First-principles data

HSE06-D3(BJ)//r2SCAN+rVV10 gives the ligand transfer F* + HCl → Cl* + HF, which hands Cl to a top Al atom (originally bonded to 5 F) on α-AlF₃(011̄2) at its fivefold-coordinated site (periodic surface cell, 1.92 nm² in area) (remark: not checked against measurements; the ligand ends on another atom) a ΔE from the most strongly bound state found to the isolated products of 1.43 eV.

PBEsol ΔSCF on r2SCAN+rVV10 geometries predicts that a C atom (bonded to 3 H and Si) of intact adsorbed SiMe(NMe2)3 on bare Cu(111) (coverage 1.14 per nm²) (remark: its lab check passed, but had no case like this; the hole is probably overscreened in this small cell) has a C 1s BE (vs. E_F, one-point calibration to experiment) of 284.65 eV.

rev-vdW-DF2 predicts that Mo((CH3)3CNH2)((CH3)3CN)(NH) adsorbed on Mo/N-terminated β-Mo2N(001) has a shortest H–Mo bond length between adsorbate and surface of 2.10 Å.

GGA-PBEsol gives diffusion of the pair of substitutional Mg and a vacancy on Si sites along the (112)[1-10] symmetric tilt grain boundary in C11b WSi2 (remark: not checked against measurements) a migration energy along [11̄0] of 2.37 eV, a migration energy along [111̄] of 3.48 eV, a minimum migration barrier over directions, relative to the bulk value of 1.55 eV and a migration barrier in the easiest direction minus the bulk's, plus the segregation energy of -0.66 eV.

RPBE on r2SCAN+rVV10 geometries gives a shorted capacitor of polar (Pca21) ZrO2 (001) between Ti-ended TiN(111) electrodes (8 cation planes thick, rock-salt TiN strained to fit the film, abrupt single-domain model, polarization counted from cubic fluorite, with 1 O removed for each outermost cation at its top interface, polarized away from the top interface) (remark: not checked against measurements; includes any change in the interface's reconstruction) an energy of the oxygen-poor interface relative to the stoichiometric one (uncorrected, chemical potential set by O₂ at 0 K) of 4.72 eV per O removed.

TASK on r2SCAN+rVV10 geometries predicts that 2H-WSe2 (P63/mmc) with Re on 2% of the W sites (3.2×10²⁰ cm⁻³) (bulk layered crystal, periodic array of neutral dopants, at the undoped r2SCAN+rVV10 lattice, site symmetry mm2, no spin-orbit coupling) (remark: not checked against measurements; another form is close in energy, and other methods may prefer it) has a Re character of the CBM of 5.7 % and a minority-spin CBM minus majority-spin CBM of -0.046 eV.

GGA-PBEsol predicts that Mo substituting for Si at the coincidence interface of C54 TiSi2(001) with Si-terminated 3C-SiC(111) (one solute atom per 0.59 nm², matched at 3:7 surface cells, rotated by 10.7°, SiC strained by 1.6% and 1%, with a the shortest axis and c the longest) (remark: not checked against measurements; an idealized interface, with no sites tried inside the SiC) has an impurity segregation energy at the most favourable site with respect to a substitutional lattice site in bulk TiSi₂ (negative = exothermic) of -2.66 eV.

HISS predicts that interstitial Zn near a-SiO₂ on a-InGaZnO₄, model 2 (0.0 Å into the amorphous InGaZnO4 from interface 1, bonded to 4 O at charge +2, Fermi level at the VBM of amorphous InGaZnO4, against hcp Zn) (remark: one site in one model; includes a wider rearrangement of the stack; the defect moves or rebonds away from this site; not converged with the cell's size; a hybrid's energy for a metal is a doubtful reference; not checked against measurements) has a formation energy for a defect charge of +2 of -6.07 eV.

LC-ωPBE-D3(BJ)/SMD//B3LYP-D4 predicts that the aqueous cleavage of the Si-O bond of Si-OH at a corner of the cube Si8O12, whose other corners bear H (a cluster model of SiO2) by HF2⁻ (associative attack at 1 molar etchant, with 3 more water molecules included explicitly) (remark: this method missed its lab check) has a ΔG of the product complex vs. separated reactants (25 °C) of 42.4 kJ mol⁻¹.

HSE06 on r2SCAN geometries predicts that an O atom (bonded to 2 In and 1 Ga; to 3 In and 1 Ga without the defect; 3.71 Å from the defect) at an O vacancy with one H 3.2 Å away (charge -1; as H on metal; the missing O was bonded to 4 In; the metals nearest to the vacant site are In at 1.8 Å, In at 1.8 Å, In at 2.4 Å, In at 3.8 Å and In at 3.8 Å) in amorphous In-Ga oxide (In:Ga = 3:1) (remark: such values missed their lab check; a learned potential made the glass; metals trap two of the electrons, and in HSE06 such forms are almost never as stable as charge +1) has a ¹⁷O quadrupolar coupling constant C_Q of -4.67 MHz.

RPBE//rev-vdW-DF2 predicts that dissociation of adsorbed cyclo[C(CH₂O)CHCHCHCH] into cyclo[C(CH₂)CHCHCHCH]* and O* on Pt(111) (remark: not checked against measurements) has an energy of reaction with all species adsorbed separately of -0.28 eV.

HSE06 on r2SCAN geometries gives an O atom (bonded to 1 Ga and 3 Zn; to 1 Ga and 2 Zn without the defect; 2.71 Å from the defect) at an O vacancy (charge 0; the missing O was bonded to 4 Zn; nearest metals Zn at 1.5 Å, Zn at 1.6 Å, Zn at 1.9 Å, Zn at 2.2 Å and Zn at 3.1 Å) in a-Ga-Zn-O (cation ratio Ga:Zn = 1:2) (remark: such values missed their lab check; a learned potential made the glass) a ¹⁷O quadrupolar coupling constant C_Q of -3.48 MHz.